DFT results

With HSE06, we obtain for a (100)-oriented surface of MnGe₄Se₅ (I4) (8.7 Å thick film) a largest spin moment on one atom of 4.489 μB. Calculations on pyrochlore Nd₂Pt₂O₇ with PBEsol+SOC (remark: doubtful) yield a largest spin moment on one atom of 2.767 μB and a largest orbital moment on one atom, in size of 1.836 μB. With HISS, we obtain for the (001) surface of InCrO3 (Pnma) (5.2 Å film) (remark: not the ground state) a largest spin moment on one atom of 2.556 μB. With r2SCAN, we obtain for the (001) surface of K2NiF4 (I4/mmm) (19.4 Å film) (remark: not the ground state) a largest spin moment on one atom of 1.728 μB. Calculations on In₁₇BiAs₁₈ (R3m) with LDA (remark: doubtful) yield a largest spin moment on one atom of 0.017 μB. Calculations on Ta substituting for Ag in delafossite AgAlO2 (R-3m) (1 in 7) with r²SCAN+rVV10 (remark: doubtful: differences from other cells or methods may come from unequal k-meshes, smearings or other settings) yield a largest spin moment on one atom of 0.652 μB. With PBEsol, we obtain for a (001)-oriented surface of silver nickel oxide (C2/c) (5.0 Å thick film) a largest spin moment on one atom of 0.670 μB. Calculations on a (112̄0)-oriented surface of InMnVF₆ (P312) (5.5 Å thick film) with r2SCAN yield a largest spin moment on one atom of 4.296 μB. With HSE06+D3, we obtain for a sheet of CuF3 (C2/m) (2 layers) a largest spin moment on one atom of 1.190 μB. With HSE06, we obtain for a (100)-oriented surface of K₂CuVSe₄ (Fddd) (4.2 Å thick film) a largest spin moment on one atom of 2.508 μB. Calculations on Si-site Bi in copper(II) metasilicate (Pmma) (1 of 6 replaced) with rVV10 (remark: not the ground state) yield a largest spin moment on one atom of 0.625 μB. With WC, we obtain for SrEuMg₂Bi₄ (Cmcm) a largest spin moment on one atom of 6.744 μB. With r²SCAN+rVV10, we obtain for Cs8LiNi11S16 (Amm2) a largest spin moment on one atom of 0.264 μB. With r2SCAN, we obtain for a (010)-oriented surface of PbCuF₄ (C2/m) (8.6 Å thick film) a largest spin moment on one atom of 0.751 μB. With N12-SX, we obtain for a (110)-oriented surface of MgVO₃ (Cmcm) (18.6 Å thick film) a largest spin moment on one atom of 0.965 μB. With PBEsol, we obtain for a (010) film of Ca2VO4 (about 14 Å thick (on the ordered crystal's own axes), with Sr for the outermost Ca) a largest spin moment on one atom of 0.816 μB. With r²SCAN+rVV10, we obtain for a (001)-oriented surface of Pb₂RuBiO₆ (P2₁/c) (4.2 Å thick film) (remark: not the ground state) a largest spin moment on one atom of 0.182 μB. In the lab, FeTa2O6 (P42/mnm) shows an ordered moment of 4.08 μB (for Fe). Calculations on ferrous tantalate (C2/m) with r2SCAN yield a largest spin moment on one atom of 3.641 μB. With HSE12s, we obtain for a 2D form of Hf₂VS₃Se₃ (Cm) (1L nanosheet) a largest spin moment on one atom of 1.831 μB. Calculations on a (101)-oriented surface of Mg₂TiAu₃ (P4/mmm) (6.0 Å thick film) with HSE06 yield a largest spin moment on one atom of 1.280 μB. In experiments on KMnCl3 (β, Pnma), the ordered moment is 3.78 μB (for Mn, spiral magnetic structure). Calculations on potassium manganese trichloride (P2₁/m) with HISS (remark: not the ground state) yield a largest spin moment on one atom of 4.541 μB. With HSE03, we obtain for a (010)-oriented surface of europous chloride (Pnma) (8.8 Å thick film) a largest spin moment on one atom of 6.931 μB. Measurements on NiO (R-3m) find an ordered moment of 2 μB (rhombohedral, for Ni, neutron diffraction). With PBEsol+SOC, we obtain for nickelous oxide (R3̄m) a largest spin moment on one atom of 1.261 μB and a largest orbital moment on one atom, in size of 0.123 μB. Calculations on the (010) surface of FeCr2Se4 (C2/m) (3.6 Å film) with HSE06 yield a largest spin moment on one atom of 3.519 μB.